Computed values

ZrO2 (Pca21), Be on Zr's site by r2SCAN (remark: this charge state isn't settled) → Q_Bader(Be), q = +3 1.77 e, Q_Bader(Be), q = +2 1.77 e, Q_Bader(Be), q = +1 1.76 e